Formula  Theory  Result
Cu Σ11(332) GB + O_i (site 2) + S_Cu (tight site)  r²SCAN  segregation energy per point defect -0.548 eV; interfacial energy of the grain boundary 0.203 J m⁻²; GB excess volume 0.963 angstrom; specific grain boundary resistance 0.7284 fΩ m²
a Σ7(123) grain boundary in Cu with S for its tight atom  PET-MAD (a learned potential)  segregation energy per point defect -0.871 eV; interfacial energy of the grain boundary 0.34 J m⁻²; GB excess volume 0.798 angstrom
Σ5(210) grain boundary in Cu, second form, with its tight atom taken out  PET-MAD (a learned potential)  segregation energy per point defect -1.32 eV; interfacial energy of the grain boundary 0.983 J m⁻²; GB excess volume 0.333 angstrom
(20-23) grain boundary in Ru with interstitial O at sites 1 and 3 and substitutional O at the loose site  r²SCAN  segregation energy per point defect -1.74 eV; interfacial energy of the grain boundary -1.01 J m⁻²; GB excess volume 1.08 angstrom
a Σ27(115) grain boundary in Co with H in hole 1 and H in hole 3 and Si for its tight atom  r2SCAN (VASP)  segregation energy per point defect -0.199 eV; interfacial energy of the grain boundary 0.559 J m⁻²
C-doped Cu Σ17(410) grain boundary (interstitial site 2 + open substitutional site)  PET-MAD (a learned potential)  segregation energy per point defect -0.975 eV; interfacial energy of the grain boundary -0.23 J m⁻²; GB excess volume 1.02 angstrom
Ru (10-11) GB with V_Ru (tight site)  LDA (Quantum ESPRESSO, on a learned potential's structure)  segregation energy per point defect -1.71 eV; interfacial energy of the grain boundary 2.42 J m⁻²
Σ5 (210) boundary in iridium containing a substitutional fluorine impurity at the expanded site  PET-MAD (a learned potential)  segregation energy per point defect -1.45 eV; GB excess volume 0.855 angstrom
Σ = 3 (112) boundary in tungsten with Si_W at the site of small free volume  PET-MAD (a learned potential)  segregation energy per point defect -0.671 eV; GB excess volume 1.11 angstrom
C-doped Mo Σ3(112) grain boundary (interstitial site 1)  PET-MAD (a learned potential)  segregation energy per point defect -1.34 eV; interfacial energy of the grain boundary -1.17 J m⁻²; GB excess volume 0.456 angstrom
C-doped Ru (10-11) GB (interstitial site 1)  PET-MAD (a learned potential)  segregation energy per point defect -0.456 eV; interfacial energy of the grain boundary -0.155 J m⁻²; GB excess volume 0.437 angstrom
B-doped Ru (20-23) GB (interstitial site 1)  PET-MAD (a learned potential)  segregation energy per point defect -2.05 eV; interfacial energy of the grain boundary 0.433 J m⁻²; GB excess volume 0.338 angstrom